Simulation summary

Calculations on C2H8N6O2 (Pna21, No. 33) with r2SCAN+rVV10 yield a splitting of the top two valence bands of 0.00 eV.
Calculations on InGeSbO6 (P42nm) with r2SCAN yield a splitting of the top two valence bands of 0.29 eV.
Calculations on LiPaCSe (R-3m, No. 166) with r2SCAN yield a splitting of the top two valence bands of 1.04 eV.
With r2SCAN+rVV10, we obtain for AuClF2 (Pnna, No. 52) a splitting of the top two valence bands of 0.13 eV.